DFT results

* ordered Ta$_{0.5}$Nb$_{1.5}$Mn (Fmm2): r2SCAN mean interatomic distance between tantalum and its 15 nearest neighbouring atoms 3.035 angstrom
* ordered Ta$_{1.5}$Nb$_{0.5}$Mn (Fmm2): r2SCAN mean interatomic distance between tantalum and its 15 nearest neighbouring atoms 3.010 angstrom